When the reaction CCTBA → C12H9Co2O6* + H* (by C-H scission; CCTBA = dicobalt hexacarbonyl tert-butylacetylene) at a full inhibitor layer of butanethiol (bound by BuSH → C4H9S* + ½ H2; 5.7 per nm²), less one molecule per cell, on bare Ru(0001) (1.57 nm² cell) is calculated with r2SCAN+rVV10, the reacting C-H distance at the transition state is 1.70 angstrom, the reacting H-Ru distance at the transition state is 1.68 angstrom and the reacting C-Ru distance at the transition state is 2.47 angstrom.
When the reaction Hf(NMe2)4 → C8H23HfN4* + H* (by C-H scission; Hf(NMe2)4 = tetrakis(dimethylamido)hafnium) at a full inhibitor layer of isopropanol (bound by iPrOH → C3H7O* + ½ H2; 3.4 per nm²) on clean (111) facet of Cu (cell footprint 1.48 nm²) is calculated with r2SCAN+rVV10, the reacting C-H distance at the transition state is 2.00 angstrom, the reacting H-Cu distance at the transition state is 1.67 angstrom and the reacting C-Cu distance at the transition state is 2.74 angstrom.
We ran r2SCAN+rVV10 on the reaction Hf(OiPr)4 → C12H27HfO4* + H* (by C-H scission; Hf(OiPr)4 = tetraisopropoxohafnium) at a full inhibitor layer of aniline (bound by aniline → C6H6N* + ½ H2; 2.7 per nm²) on clean (110) facet of W (cell footprint 1.48 nm²) and found that its reacting C-H distance at the transition state is 1.45 angstrom, its reacting H-W distance at the transition state is 2.13 angstrom and its reacting C-W distance at the transition state is 2.90 angstrom.
When the reaction Mo(cht)(CO)3 → C10H7MoO3* + H* (by C-H scission, on the surface's metal atoms; Mo(cht)(CO)3 = tricarbonyl(cycloheptatriene)molybdenum) at a full inhibitor layer of pyridine (bound by pyridine → C5H4N* + ½ H2; 4.5 per nm²), less one molecule per cell, on pristine (100) surface of TiN (cell footprint 1.78 nm²) is calculated with r2SCAN+rVV10, the reacting C-H distance at the transition state is 1.75 angstrom, the reacting H-Ti distance at the transition state is 2.24 angstrom and the reacting C-Ti distance at the transition state is 3.97 angstrom.
When the reaction Ru(EtCp)2 → C14H17Ru* + H* (by C-H scission, on the surface's metal atoms; Ru(EtCp)2 = bis(ethylcyclopentadienyl)ruthenium) at a full inhibitor layer of butanethiol (bound by BuSH → C4H9S* + ½ H2; 5.0 per nm²), less one molecule per cell, on Mo(110) with a (2×1) array of threefold-coordinated O adatoms at a coverage of 0.5 ML (cell footprint 1.82 nm²) is calculated with r2SCAN+rVV10 (remark: an unconfirmed saddle; the reference layer relaxed to a lower form), the reacting C-H distance at the transition state is 1.78 angstrom, the reacting H-Mo distance at the transition state is 1.84 angstrom and the reacting C-Mo distance at the transition state is 2.53 angstrom.